GGA-PBEsol run on HfZrO4 (P21, #4) finished: lattice constant a = 5.026 Å, b-axis lattice constant = 5.046 Å, unit cell dimension c = 5.232 Å, volumetric mass density = 8.352 g/cc, mean nearest-neighbor separation = 2.061 Å, lattice angle β of the conventional cell = 90.00 °
PBE0@PBE run on InGaSSe (Cm, #8), atomically thin sheet, 1-layer finished: calculated lowest direct bandgap = 3.394 eV
GGA-PBE run on Ti2CSn MAX phase (P63/mmc, #194), Ti_Sn^{×}, 32-site supercell finished: average outward displacement of the defect's nearest neighbors = -0.003 Å, greatest distance moved by any host atom = 0.038 Å
r²SCAN run on Ta2WMo3 (Amm2) finished: DOS near E_F (about ±0.2 eV) = 0.482 states/eV per atom
r²SCAN run on CaCrF4 (I4/mcm), H substituting for F, 1 in 16 finished: net μ_spin per cell = 16 Bohr magnetons, largest atomic spin magnetic moment = 3.777 Bohr magnetons
GGA-PBE run on AgAl (R-3m, #166), (11-20) surface, 8.9 Å slab (remark: doubtful) finished: DOS near E_F (about ±0.2 eV) = 0.396 states/eV per atom
GGA-PBEsol run on Cu3Al5 (Pmm2, #25), Ga_Al (site 3 of 4), 20% Ga substitution finished: DOS near E_F (about ±0.4 eV) = 0.330 states/eV per atom
GGA-PBEsol run on Ca2Y2CAs2 (P-6m2, #187), H_i^{×}, 28-atom supercell, elemental reference states finished: E_form = -0.75 eV
r²SCAN+SOC run on InAl3As3Sb (Cm) finished: calculated band-gap energy = 1.05 eV
LDA run on GaAlSb2 (R3m, #160) finished: V/N = 28.1 Å^3/atom
TPSS run on Hf4ZrS10, atomically thin sheet finished: electron affinity (EA) = 5.17 eV
r²SCAN run on Sr2BN2Br (R-3m), S substituting for Br, 1 in 4 finished: net μ_spin per cell = 1 Bohr magnetons, largest atomic spin magnetic moment = 0.195 Bohr magnetons